Calculations on Na4FeO4 [P-1] with DFT-HSE06 yield an electronic permittivity of 3.06, a refractive index of 1.75, a birefringence of 0.162, a reflectance below the gap of 0.074 and an electronic polarisability of 11.5 Å³ per formula unit.
With r²SCAN and HSE06, we obtain for Nd3BeCrS7 [P63] a strongest infrared line of 164 cm-1, a strongest infrared line's intensity of 1084 km/mol, a total infrared intensity of 6004 km/mol and a highest polar longitudinal frequency of 547 cm-1.
With r²SCAN+SOC, we obtain for holes in the valence band of tetradymite-type Sb2Te2Se [R-3m, #166] (remark: The undoped crystal's own electrons and holes change the coefficient by 10 μV/K or more up to 10¹⁸ per cm³ at 300 K, up to 10¹⁹ at 600 K and up to 10²⁰ at 900 K, and the second set's often at heavier doping and lower temperature too. Those values hang on the gap, and on giving electrons and holes the same relaxation time. r2SCAN usually makes a gap too narrow. HSE06 gives these bands a gap of 0.03 eV) a Seebeck coefficient at 300 K (doping 1e+18 per cm³) of 198 μV/K, a Seebeck coefficient at 300 K (doping 1e+19 per cm³) of 124 μV/K, a Seebeck coefficient at 300 K (doping 1e+20 per cm³) of 127 μV/K and a Seebeck coefficient at 300 K (doping 1e+21 per cm³) of 36 μV/K.
With DFT-r2SCAN, we obtain for SrCaSn [Pnma, #62] (remark: without LO-TO splitting) a highest zone-center phonon of 189 cm⁻¹.
With r²SCAN+U, we obtain for K3Ce(PO4)2 [P21/m, #11] (remark: has imaginary modes) a most imaginary phonon frequency of -46 cm-1, a highest phonon frequency of 1123 cm-1 and a highest longitudinal phonon frequency at gamma of 1122 cm-1.
With DFT-r2SCAN, we obtain for HoHO [F-43m, #216] (temperature: 600 K) a frequency below which heat is carried in 100 nm grains (50%) of 112 cm-1 and a frequency below which heat is carried in 100 nm grains (90%) of 186 cm-1.
With DFT-r2SCAN, we obtain for BaPtO3 [P63mc, #186] a hole Frohlich coupling of 5.92 and a mean longitudinal polar phonon of 33 meV.
With r²SCAN+SOC, we obtain for electrons in Te2SO7 [Pmn21] a Seebeck coefficient at 600 K (doping 1e+18 per cm³) of -715 μV/K, a Seebeck coefficient at 600 K (doping 1e+19 per cm³) of -517 μV/K, a Seebeck coefficient at 600 K (doping 1e+20 per cm³) of -322 μV/K and a Seebeck coefficient at 600 K (doping 1e+21 per cm³) of -145 μV/K.
With r²SCAN+rVV10 and r²SCAN, we obtain for FeTa2S6 [Cm, #8] a strongest infrared line of 181 cm-1, a strongest infrared line's intensity of 312 km/mol, a total infrared intensity of 1253 km/mol and a highest polar longitudinal frequency of 414 cm-1.
Calculations on TaVO4 [I41md, #109] with r²SCAN+U yield a site moments (V) of 1.54 μB.
Calculations on SrPd3O6 [Cmmm, #65] (temperature: 300 K) with DFT-r2SCAN yield a cubic forces at classical thermal displacements percent of harmonic of 14, a four phonon percent of heat carrying phonons scattering of 6 and a tunnelling percent of conductivity of 1.
Calculations on DyAgTe2 [P-421m, #113] with r²SCAN+rVV10 and r²SCAN yield a strongest Raman line of 130 cm-1, a strongest Raman line percent of area of 49, a strongest Raman line efficiency of 3000 ×10⁻⁹ per cm per sr, a total Raman efficiency of 6000 ×10⁻⁹ per cm per sr and a mean electronic permittivity of 9.95.
Calculations on CaPt3O6 [Cmmm] with DFT-r2SCAN yield a rms displacement along one axis at 0 K (Ca) of 0.046 Å, a rms displacement along one axis at 0 K (Pt) of 0.025 Å and a rms displacement along one axis at 0 K (O) of 0.049 Å.
With DFT-r2SCAN, we obtain for MgCr2SnSe6 [R3, #146] (temperature: 300 K) a lattice thermal conductivity (a) of 4.2 W/(m K), a lattice thermal conductivity (b) of 4.2 W/(m K) and a lattice thermal conductivity (c) of 4.9 W/(m K).
Calculations on Na4LiCe3Se8 [R-3m, #166] with r²SCAN+rVV10 yield a rms displacement along one axis at 298 K (Na) of 0.145 Å, a rms displacement along one axis at 298 K (Li) of 0.223 Å, a rms displacement along one axis at 298 K (Ce) of 0.097 Å and a rms displacement along one axis at 298 K (Se) of 0.114 Å.
Calculations on holes in the valence band of Al4(P2S6)3 [C2, #5] with r²SCAN+SOC yield a Seebeck coefficient at 300 K (doping 1e+18 per cm³) of 634 μV/K, a Seebeck coefficient at 300 K (doping 1e+19 per cm³) of 437 μV/K, a Seebeck coefficient at 300 K (doping 1e+20 per cm³) of 246 μV/K and a Seebeck coefficient at 300 K (doping 1e+21 per cm³) of 98 μV/K.